4H-SiC (P63mc), C on Si's site next to Cl on C's site, 4H polytype, charge 0, spin 1/2, on the hexagonal site of C and the quasi-cubic site of Si, about Cs symmetry, nucleus: C with 4 Si at 1.83 to 1.91 Å, 1.83 Å from the atom with the most spin, mean of 2 alike; r2SCAN on HSE06 geometries (remark: in a test radical the isotropic part was over 25% off the all-electron value); ¹³C Fermi contact term a 27.1 MHz; anisotropic ¹³C HFC A_aniso (A∥ = A_iso + 2A_aniso) 2.20 MHz
diamond (C), vacancy–Si complex (V_C–Si_C), charge -1, spin 1/2, about C2h symmetry, nucleus: C with 4 C at 1.54 to 1.56 Å, 2.49 Å from the atom with the most spin, mean of 4 alike; PBEsol on HSE06 geometries; ¹³C Fermi contact term a 5.12 MHz; anisotropic ¹³C HFC A_aniso (A∥ = A_iso + 2A_aniso) 1.48 MHz; site spin magnetisation (Voronoi-cell integration) 0.010 electrons